First-principles data

Tc on Ga's site in β-Ga2O3 (C2/m) (charge +2, spin 1, on the Ga site with 6 O at a mean 2.00 Å, about C1 symmetry, nucleus: Tc with 6 O at 1.84 to 2.05 Å, part of the defect and with the most spin) was studied in PBEsol on HSE06 geometries (remark: not checked against measurements), where its ⁹⁹Tc nuclear quadrupole coupling constant (NQCC), eQV_zz/h equals 34.0 MHz.

Within r²SCAN on HSE06 geometries, a substitutional Tc impurity at the Hf site in monoclinic HfO₂ (P2₁/c, No. 14) (charge 0, spin 3/2, about C1 symmetry, nucleus: Tc with 6 O at 1.93 to 2.16 Å, part of the defect and with the most spin) (remark: not checked against measurements) is found to have a ⁹⁹Tc nuclear quadrupole coupling constant (NQCC), eQV_zz/h of -10.0 MHz.

Within HSE06, Tc on Sn's site in rutile SnO2 (P42/mnm) (charge 0, spin 3/2, about D2h symmetry, nucleus: Tc with 6 O at 2.02 to 2.03 Å, part of the defect and with the most spin) (remark: not checked against measurements) is found to have a ⁹⁹Tc nuclear quadrupole coupling constant (NQCC), eQV_zz/h of -14.4 MHz and an EFG asymmetry parameter η of 0.18.